r2SCAN run on cubic Ir in No. 225, free-standing 1.09 nm thick (110) film, 8-atomic-layer slab, ordered Cl adsorption on the top side at a coverage of 9.5 × 10¹⁴ atoms/cm², conduction along [001] at 300 K (remark: not checked against measurements; magnetic here, unlike the bulk, perhaps spuriously; functionals differ widely on its moments; the adsorbed atoms are so close that they probably repel and overlap; for the clean film: a lower magnetic state may have been missed) finished: ratio to the clean film's ballistic conductance (along the same crystal direction) = 0.782
PBEsol on rescaled r2SCAN geometries run on cubic Mo in No. 229, free-standing 0.63 nm thick (100) film, 4-atomic-layer slab, ordered H adsorption on the top side at a coverage of 10.1 × 10¹⁴ atoms/cm², conduction along [011] at 300 K (remark: not checked against measurements; for the clean film: functionals differ widely on its moments) finished: ratio to the clean film's ballistic conductance (along the same crystal direction) = 0.852